{"compound": "lithium chloride", "space_group": "P63mc", "method": "r2SCAN+rVV10", "G-modulus [GPa]": 9, "E [GPa]": 24, "measured": "LiCl (NaCl structure, Fm-3m): shear modulus 19.23 GPa (polycrystal, 298 K, Voigt-Reuss-Hill average of single-crystal constants, from single-crystal elastic constants), Young's modulus 47.97 GPa (polycrystal, 298 K, Voigt-Reuss-Hill average of single-crystal constants, from single-crystal elastic constants)"}
{"compound": "MgPd4", "space_group": "I4/m", "method": "r2SCAN", "G-modulus [GPa]": 52, "E [GPa]": 140}